MACE-MPA-0 (machine-learned potential) predicts that Lu2Sc3AgSe8 (R3m) has a formation energy of -1.54 eV/atom.
DFT (LDA) predicts that B1 BaO (strained +3% in shear between [001] and [110]) has an energy relative to the unstrained cell of 2.030 meV/atom and a shear stress of 1.064 GPa.